DFT results

Crystal  Symmetry  Theory  Bulk modulus B [GPa]  experimental value
MnTiO4  I4_1md, no. 109  r2SCAN+U  236  -
Mn4Ir2Si  Pmmm, no. 47  r2SCAN  146  -
Sc3Co4Pd2In3  P-3m1, no. 164  r2SCAN  115  -
Mo6Fe5BeB6  Pmn2_1, no. 31  r2SCAN  265  -
silicon(IV) oxide  I4/mcm, no. 140  r2SCAN  48  SiO2 (amorphous, fused quartz): bulk modulus = 36.4 GPa (ultrasonic)
manganotapiolite (manganese(II) tantalate)  -  r2SCAN+U  196  -
Yb8CoBi3N3  P4/mmm  r2SCAN+rVV10  73  -
TaWNi6  Pmm2, no. 25  r2SCAN  258  -